Computed values

r²SCAN predicts that LaGa2Al4 [Cmmm] has a number of electrons in occupied 5d states per La atom of 2.2, a lanthanum 5d band centre (filled states only, Fermi level at zero) of -2.65 eV, a number of electrons in occupied 4f states per La atom of 0.2, a lanthanum 4f band centre (filled states only, Fermi level at zero) of -1.50 eV, a number of electrons in occupied 4s states per Ga atom of 1.0 and a gallium 4s band centre (filled states only, Fermi level at zero) of -6.84 eV.
r²SCAN predicts that Sr2YBiO6 [No. 148] has a number of electrons in occupied 2p states per O atom of 5.1 and a VBM-referenced center of mass of the occupied O 2p partial DOS of -1.29 eV.
r²SCAN predicts that La2ScPt3Sn4 [No. 115] has a number of electrons in occupied 5d states per La atom of 2.0, a lanthanum 5d band centre (filled states only, Fermi level at zero) of -2.36 eV, a number of electrons in occupied 4f states per La atom of 0.2, a lanthanum 4f band centre (filled states only, Fermi level at zero) of -1.57 eV, a number of electrons in occupied 3d states per Sc atom of 1.8 and a scandium 3d band centre (filled states only, Fermi level at zero) of -1.72 eV.
r²SCAN gives Ba2Ga5Ge3 [No. 115] a number of electrons in occupied 5p states per Ba atom of 5.9, a barium 5p band centre (filled states only, Fermi level at zero) of -14.08 eV, a number of electrons in occupied 4s states per Ga atom of 1.2, a gallium 4s band centre (filled states only, Fermi level at zero) of -6.36 eV, a number of electrons in occupied 4p states per Ga atom of 2.2 and a gallium 4p band centre (filled states only, Fermi level at zero) of -3.50 eV.
r²SCAN+rVV10 predicts that C11H16N6O6 [P-1] has a number of electrons in occupied 2p states per C atom of 2.4, a VBM-referenced center of mass of the occupied C 2p partial DOS of -4.98 eV, a number of electrons in occupied 1s states per H atom of 0.5, a VBM-referenced center of mass of the occupied H 1s partial DOS of -6.65 eV, a number of electrons in occupied 2p states per O atom of 4.8 and a VBM-referenced center of mass of the occupied O 2p partial DOS of -3.31 eV.
r²SCAN+rVV10 predicts that LaAg2Br5 [C2/c] has a number of electrons in occupied 4d states per Ag atom of 9.9, a VBM-referenced center of mass of the occupied Ag 4d partial DOS of -2.24 eV, a number of electrons in occupied 5d states per La atom of 1.6, a number of electrons in occupied 4f states per La atom of 0.2, a VBM-referenced center of mass of the occupied La 4f partial DOS of -1.69 eV and a number of electrons in occupied 4p states per Br atom of 5.4.
r²SCAN+rVV10 predicts that Na2Pb(OH)6 [No. 148] has a number of electrons in occupied 1s states per H atom of 0.3 and a VBM-referenced center of mass of the occupied H 1s partial DOS of -4.62 eV.
r²SCAN+rVV10 predicts that CsBiCl14 [No. 1] has a number of electrons in occupied 5p states per Cs atom of 6.0, a VBM-referenced center of mass of the occupied Cs 5p partial DOS of -6.51 eV, a number of electrons in occupied 6s states per Bi atom of 1.9, a VBM-referenced center of mass of the occupied Bi 6s partial DOS of -9.05 eV, a number of electrons in occupied 6p states per Bi atom of 1.8 and a number of electrons in occupied 3p states per Cl atom of 5.1.